We ran r²SCAN on hexagonal GaInS<sub>3</sub> (P6<sub>3</sub>/mmc, no. 194) and found that its formation energy is -0.67 eV per atom.
When tetragonal Pd<sub>2</sub>Co<sub>3</sub> (I4/mmm, no. 139) (FM spin arrangement) is calculated with LDA (remark: doubtful: it includes the strain energy of another functional's geometry), the formation energy is 0.08 eV per atom.
We ran PBE on orthorhombic PbK<sub>4</sub>I<sub>6</sub> (Pbam, no. 55) (remark: doubtful: it includes the strain energy of another functional's geometry) and found that its formation energy is -1.35 eV per atom.
We ran RPBE on trigonal PbGeSi (P3m1, no. 156) and found that its formation energy is 0.32 eV per atom.
When rock salt lutetium monoselenide is calculated with PBE, the formation energy is -1.58 eV per atom.
Experiment gives MgSe (NaCl type (B1), Fm-3m) a formation enthalpy of -1.41 eV/atom (298 K). We ran PET-OMat-S (machine-learned potential) on NiAs-type magnesium selenide and found that its formation energy is -1.22 eV per atom.
When CaMgCr4O8 (Pmmn) is calculated with PBE+U, the formation energy is -2.59 eV per atom.
We ran WC on TiCuAl2 (P4/mmm) (remark: doubtful: it includes the strain energy of another functional's geometry) and found that its formation energy is -0.40 eV per atom.
We ran PET-MAD-S 1.6 (machine-learned potential) on trigonal HgCdSTe (P3m1, no. 156) and found that its formation energy is -0.44 eV per atom.
We ran LDA on trigonal Cu<sub>2</sub>Pt (P-3m1, no. 164) (remark: doubtful: it includes the strain energy of another functional's geometry) and found that its formation energy is -0.08 eV per atom.
When cubic Mn<sub>2</sub>Ta<sub>3</sub>C (P4<sub>1</sub>32, no. 213) is calculated with PBE, the formation energy is -0.16 eV per atom.
We ran PET-MAD-S 1.6 (machine-learned potential) on cubic KCdF3 (Pm-3m) and found that its formation energy is -2.71 eV per atom.
We ran optB88-vdW on orthorhombic Ga<sub>5</sub>InPSb<sub>5</sub> (Pmm2, no. 25) (remark: doubtful: it includes the strain energy of another functional's geometry) and found that its formation energy is -0.13 eV per atom.
When hexagonal SnWS<sub>4</sub> (P-6m2, no. 187) is calculated with rev-vdW-DF2, the formation energy is -0.49 eV per atom.
When BiSb3SeTe5 (R3m) is calculated with r2SCAN+D3(BJ)-ATM (remark: doubtful: it includes the strain energy of another functional's geometry), the formation energy is -0.17 eV per atom.
We ran MACE-MPA-0 (machine-learned potential) on monoclinic Na<sub>4</sub>GeO<sub>3</sub> (Cc, no. 9) and found that its formation energy is -1.54 eV per atom.
When NbGaBi (Cc) is calculated with WC (remark: doubtful: it includes the strain energy of another functional's geometry), the formation energy is -0.02 eV per atom.
When cubic FeTlCs<sub>2</sub>F<sub>6</sub> (Fm-3m, no. 225) is calculated with PBE+U, the formation energy is -2.75 eV per atom.
We ran LDA on hexagonal WSeO<sub>6</sub> (P6/mmm, no. 191) and found that its formation energy is -1.43 eV per atom.
When Pd8Pb3Si (P-6m2) is calculated with PBEsol, the formation energy is -0.28 eV per atom.
When SnGeSeTe (R3m) is calculated with r²SCAN (remark: doubtful: it includes the strain energy of another functional's geometry), the formation energy is -0.20 eV per atom.
Experimentally, MgH2 (rutile type, P42/mnm) has a formation enthalpy of -74.5 kJ/mol, or -0.257 eV/atom (298 K). We ran PET-OMAD-S (machine-learned potential) on γ-magnesium hydride (Pbcn, no. 60) (starting space group Pbcn) and found that its formation energy is -0.21 eV per atom.
We ran PBE+D3 on As2SeTe2 (R-3m) (remark: doubtful: it includes the strain energy of another functional's geometry) and found that its formation energy is -0.15 eV per atom.
We ran SevenNet-l3i5+D3(BJ) (machine-learned potential) on rhombohedral Ga<sub>5</sub>P<sub>2</sub>As<sub>3</sub> (R3m, no. 160) and found that its formation energy is -0.35 eV per atom.
We ran PET-OMat-S (machine-learned potential) on trigonal ZrHfN<sub>2</sub> (P3m1, no. 156) and found that its formation energy is -1.82 eV per atom.
When cubic SnAgLi<sub>2</sub> (Fm-3m, no. 225) is calculated with r²SCAN, the formation energy is -0.28 eV per atom.
We ran PBE+D3(BJ) on monoclinic AsPN<sub>2</sub>Cl<sub>4</sub> (Cm, no. 8) and found that its formation energy is -0.38 eV per atom.
We ran PET-OMat-S (machine-learned potential) on monoclinic Al<sub>5</sub>In<sub>3</sub>As<sub>8</sub> (Cm, no. 8) and found that its formation energy is -0.37 eV per atom.
We ran MACE-MPA-0 (machine-learned potential) on tetragonal Zr<sub>2</sub>HfSiO<sub>8</sub> (I-4, no. 82) and found that its formation energy is -3.40 eV per atom.
When rhombohedral V<sub>2</sub>CSi (R-3m, no. 166) is calculated with revPBE, the formation energy is -0.45 eV per atom.
When hexagonal Sn<sub>3</sub>Mg<sub>2</sub>O<sub>8</sub> (P6<sub>3</sub>mc, no. 186) is calculated with SevenNet-l3i5 (machine-learned potential), the formation energy is -1.93 eV per atom.
When monoclinic MnSbTe<sub>3</sub> (C2/m, no. 12) is calculated with r2SCAN+rVV10 (remark: doubtful: it includes the strain energy of another functional's geometry), the formation energy is -0.16 eV per atom.